| formula | case | theory | remark | shortest lattice parameter [Å] | middle lattice parameter [Å] | longest unit-cell edge [Å] | volume per formula unit [Å^3] | maximum atomic offset with respect to the ideal structure [Å] |
|---|---|---|---|---|---|---|---|---|
| alpha-PbO2-type polymorph of TiO2 with 2 indium and 1 tungsten co-substituted for titanium in every 16 formula units | most stable configuration found, fully relaxed cell, P1 symmetry | r2SCAN+rVV10 | not checked against measurements; the α-PbO2-type cell's phonons weren't tested | 4.580 | 4.953 | 5.570 | 31.59 | 0.25 |